At the DFT (PBEsol) level, fluorite-type PtSn2 [Fm-3m] shows an electronic DOS in a window of about ±0.2 eV centered on the Fermi energy of 0.346 states/eV per atom and a Fermi-surface average of v_F of 8.872 10⁵ m/s.
According to DFT (r2SCAN), Sc3AlN4 [C2/m] (-2.4% biaxial strain in the (001) plane, other dimensions held) (remark: without LO-TO splitting) has a highest Γ-point phonon frequency of 722 cm⁻¹.
At the SevenNet-l3i5 (machine-learned potential) level, orthorhombic MnFe2Pd4Ni5 [Pmm2] shows a Hill shear modulus of 72.36 GPa, a polycrystalline Young's modulus (Hill) of 192.9 GPa, a ν_VRH of 0.333, a v_L (polycrystal) of 5.463 km/s, a transverse acoustic velocity v_T in polycrystalline form of 2.734 km/s and a θ_D from elastic constants of 391.8 K.
In experiments on unstrained HfS2 (P-3m1), the band gap is 1.96 eV. At the hybrid DFT (HSE06) level, CdI2-type HfS2 (+3% biaxial strain in the (0001) plane) shows a theoretical E_gap of 1.9 eV.
According to CHGNet 0.3.0 (machine-learned potential), tetragonal PbSrTi2O6 [P4/mmm] (+1.5% shear strain between [110] and [001]) has an E(ε) − E(0) of -0.087 meV atom⁻¹ and a shear stress σ_s of 0.909 GPa.
At the DFT (r2SCAN) level, B2 TiPd [Pm-3m] shows an E_form of -0.5 eV per atom.
At the MACE-MPA-0 (machine-learned potential) level, tetragonal Ba2ZrSnO6 [P4/mmm] shows a volume of 15 Å^3/atom.
According to DFT (LDA), triclinic MgCd3Te4 [P1] (Cm order with 42% unlike pairs) has a theoretical E_gap of 0.9 eV.
At the DFT (LDA) level, a sheet of LiBiBr4 (+1% biaxial strain in its plane) (remark: doubtful) shows a directionally averaged hole effective mass (harmonic mean) of 1.249 m0.
At the MACE-MPA-0 (machine-learned potential) level, orthorhombic BaSrHf2O6 [Amm2] (remark: without LO-TO splitting) shows a highest Γ-point phonon frequency of 705 cm⁻¹.
According to DFT (PBEsol), orthorhombic GeSi2O6 [C222] (+3% biaxial strain in the (010) plane) has an E(ε) − E(0) of 13.96 meV atom⁻¹ and a mean in-plane stress σ_∥ (positive = tensile) of 5.299 GPa.
According to DFT (LDA), Zr4SSe6Te [Pm] has a theoretical E_gap of 0.0 eV.